Calculated properties

With PBEsol, we obtain for O diffusion along the symmetrical [1-10] tilt boundary (Σ = 3, (112) boundary plane) in body-centred cubic Nb (remark: the same calculation in r2SCAN missed its lab check) a segregation energy from its most stable site in bulk Nb (negative if bound) of -0.29 eV.